Relaxed structures from a DFT study of Cd on Te's site in CdTe (F-43m)

They can include metastable forms, forms that only their symmetry keeps from distorting, and reference structures, such as a clean host or a free molecule. Many lattices were held, and may come from another functional. Learned potentials proposed many of the starting structures, and made any amorphous part.

A supercell with the defect (109 Cd and 107 Te atoms, charge +2), relaxed in r2SCAN:
216
Lattice="0 0 19.6721 0 19.6724 0 -19.6724 0 0" pbc="T T T"
Cd -3.272 3.351 0.007
Cd -0.01 13.042 0.008
Cd -16.32 16.403 0.008
Cd -6.632 19.666 0.007
Te -11.475 1.649 1.639
Te -4.946 1.667 1.592
Te -14.742 4.93 1.649
Te -8.211 4.932 1.629
Te -1.64 4.96 1.639
Te -18.023 8.196 1.639
Te -11.476 8.197 1.639
Te -4.928 8.197 1.639
Te -1.639 11.432 1.64
Te -14.74 11.462 1.63
Te -8.209 11.463 1.649
Te -18.005 14.727 1.592
Te -11.475 14.745 1.639
Te -14.71 18.032 1.64
Te -8.239 18.033 1.639
Cd -1.673 18.066 1.608
Te -18.009 1.663 1.685
Te -4.943 14.73 1.685
Cd -9.861 0.018 3.296
Cd -13.105 3.289 3.285
Cd -6.597 3.317 3.285
Cd -0.009 3.351 3.27
Cd -16.384 6.568 3.285
Cd -9.846 6.567 3.287
Cd -3.297 6.582 3.296
Cd -19.654 9.812 3.297
Cd -13.106 9.828 3.288
Cd -6.568 9.826 3.284
Cd -3.27 13.042 3.268
Cd -16.356 13.078 3.283
Cd -9.847 13.105 3.285
Cd -13.09 16.376 3.297
Cd -6.631 16.403 3.271
Cd -16.32 19.664 3.268
Cd -3.568 0.29 3.563
Cd -19.358 16.078 3.594
Te -14.747 1.646 4.925
Te -8.193 1.639 4.918
Te -1.593 1.664 4.943
Te -18.026 4.925 4.925
Te -11.473 4.921 4.924
Te -4.918 4.914 4.918
Te -14.752 8.199 4.924
Te -8.199 8.194 4.924
Te -1.639 8.196 4.927
Te -18.033 11.48 4.918
Te -11.478 11.473 4.924
Te -4.925 11.468 4.925
Te -8.205 14.747 4.925
Te -1.688 14.727 4.946
Te -14.758 14.754 4.918
Te -11.475 18.033 4.928
Te -4.942 17.988 4.942
Te -18.006 18.081 4.945
Cd -13.105 0.007 6.566
Cd -6.594 0.006 6.592
Cd -16.386 3.287 6.565
Cd -9.837 3.286 6.564
Cd -3.285 3.314 6.592
Cd -19.666 6.568 6.567
Cd -13.113 6.561 6.564
Cd -6.565 6.558 6.564
Cd -16.387 9.837 6.564
Cd -9.839 9.834 6.564
Cd -3.285 9.826 6.566
Cd -19.668 13.078 6.594
Cd -13.115 13.108 6.564
Cd -6.566 13.107 6.565
Cd -16.356 16.389 6.594
Cd -9.847 16.388 6.567
Cd -3.271 16.404 6.63
Cd -0.01 19.664 6.63
Te -18.026 1.646 8.204
Te -11.473 1.645 8.199
Te -4.918 1.639 8.192
Te -14.752 4.92 8.199
Te -8.199 4.92 8.198
Te -1.63 4.93 8.209
Te -18.027 8.199 8.199
Te -11.476 8.197 8.199
Te -4.924 8.194 8.199
Te -14.752 11.474 8.198
Te -8.199 11.474 8.199
Te -1.649 11.462 8.21
Te -11.478 14.748 8.199
Te -4.925 14.747 8.204
Te -18.033 14.754 8.193
Te -14.74 18.043 8.21
Te -8.209 18.024 8.209
Te -1.639 18.033 8.24
Cd -16.384 0.006 9.846
Cd -9.845 0.009 9.844
Cd -19.667 3.289 9.846
Cd -13.112 3.286 9.839
Cd -6.565 3.286 9.835
Cd -16.387 6.56 9.838
Cd -9.84 6.561 9.838
Cd -3.287 6.566 9.844
Cd -19.663 9.828 9.844
Cd -13.113 9.835 9.839
Cd -6.564 9.834 9.839
Cd -16.387 13.108 9.836
Cd -9.839 13.108 9.839
Cd -3.285 13.106 9.846
Cd -13.106 16.385 9.845
Cd -6.568 16.388 9.846
Cd -3.298 0.018 9.86
Cd -19.654 16.376 9.86
Te -14.752 1.645 11.478
Te -8.2 1.646 11.472
Te -1.64 1.649 11.476
Te -18.027 4.92 11.478
Te -11.476 4.921 11.475
Te -4.924 4.921 11.472
Te -14.752 8.197 11.475
Te -8.199 8.197 11.475
Te -1.639 8.197 11.475
Te -18.027 11.473 11.473
Te -11.476 11.473 11.476
Te -4.924 11.473 11.478
Te -14.752 14.748 11.473
Te -8.199 14.748 11.478
Te -1.639 14.745 11.476
Te -18.023 18.033 11.476
Te -11.476 18.033 11.475
Te -4.928 18.033 11.476
Cd -19.655 0.018 13.09
Cd -13.107 0.008 13.106
Cd -6.568 0.007 13.104
Cd -16.387 3.286 13.114
Cd -9.84 3.286 13.111
Cd -3.286 3.289 13.104
Cd -19.664 6.567 13.106
Cd -13.112 6.561 13.111
Cd -6.565 6.561 13.111
Cd -16.387 9.834 13.112
Cd -9.839 9.834 13.111
Cd -3.287 9.828 13.106
Cd -19.666 13.106 13.104
Cd -13.113 13.108 13.112
Cd -6.565 13.108 13.114
Cd -16.384 16.387 13.104
Cd -9.846 16.385 13.105
Cd -3.297 16.377 13.091
Te -4.926 1.647 14.746
Te -1.649 4.931 14.741
Te -1.63 11.463 14.742
Te -18.026 14.747 14.747
Te -14.742 18.023 14.742
Te -8.211 18.043 14.741
Te -1.64 18.034 14.713
Te -18.033 1.639 14.758
Te -11.479 1.646 14.751
Te -14.753 4.92 14.752
Te -8.199 4.921 14.752
Te -18.027 8.194 14.752
Te -11.476 8.197 14.752
Te -4.924 8.2 14.751
Te -14.752 11.474 14.753
Te -8.199 11.474 14.752
Te -11.473 14.748 14.752
Te -4.918 14.754 14.758
Cd -0.009 16.402 16.321
Cd -3.272 19.665 16.321
Cd -16.357 0.005 16.358
Cd -9.848 0.007 16.383
Cd -19.666 3.316 16.356
Cd -13.116 3.286 16.386
Cd -6.567 3.288 16.385
Cd -16.387 6.558 16.386
Cd -9.84 6.561 16.386
Cd -3.286 6.568 16.383
Cd -19.666 9.826 16.384
Cd -13.112 9.834 16.387
Cd -6.565 9.837 16.386
Cd -16.386 13.107 16.385
Cd -9.837 13.108 16.386
Cd -3.285 13.08 16.358
Cd -13.105 16.388 16.384
Cd -6.596 16.387 16.356
Te -14.758 1.639 18.033
Te -8.206 1.647 18.025
Te -1.687 1.667 18.005
Te -18.033 4.914 18.033
Te -11.479 4.921 18.027
Te -4.926 4.926 18.025
Te -14.752 8.194 18.027
Te -8.2 8.2 18.027
Te -1.64 8.197 18.023
Te -18.026 11.468 18.026
Te -11.473 11.473 18.027
Te -4.918 11.48 18.033
Te -14.747 14.747 18.026
Te -1.593 14.73 18.009
Te -8.193 14.754 18.033
Te -18.008 17.987 18.009
Te -11.475 18.033 18.023
Te -4.946 18.08 18.005
Cd -19.389 0.289 19.381
Cd -3.568 16.11 19.383
Cd -13.09 0.018 19.654
Cd -16.358 3.314 19.666
Cd -9.848 3.289 19.665
Cd -19.655 6.582 19.654
Cd -13.107 6.566 19.664
Cd -6.568 6.568 19.665
Cd -16.384 9.826 19.666
Cd -9.845 9.828 19.664
Cd -3.297 9.812 19.654
Cd -13.104 13.106 19.666
Cd -6.594 13.08 19.667
Cd -9.861 16.377 19.654
